DFT results

- clean Pt(111), surface Pt atom (bonded to 9 Pt, and to N of the adsorbate; 0.2 Å above the adsorbate-free surface's top heavy atom; one of 2 alike) beside intact adsorbed Hf(NMe2)4, coverage = 0.94/nm2: PBEsol ΔSCF on r²SCAN+rVV10 geometries (remark: its lab check passed, but had no case like this) Pt 4f7/2 binding energy (referenced to the Fermi level, calibrated to one measured line) 71.50 eV, EB(Pt 4f7/2) − EB(substrate Pt 4f7/2) 0.43 eV